| Compound | Case | Method | Remark | Net s spin on the atom (in its PAW sphere) [electrons] | Net p spin on the atom (in its PAW sphere) [electrons] | Net d spin on the atom (in its PAW sphere) [electrons] |
|---|---|---|---|---|---|---|
| a-InGaZnO<sub>4</sub> | Ga atom (neighbours O at 1.83, 1.85, 1.86 and 1.87 Å; nearest metal Zn at 3.08 Å; 2.39 Å from the defect) at interstitial H (charge 0; as H on metal; nearest metals Zn at 1.7 Å, Ga at 2.4 Å, In at 2.7 Å, Zn at 2.8 Å and Ga at 2.9 Å) | HSE06 on r2SCAN geometries | a learned potential made the glass; the structure isn't a minimum in HSE06; this form is never the stable one in HSE06 | -0.002 | -0.004 | 0.000 |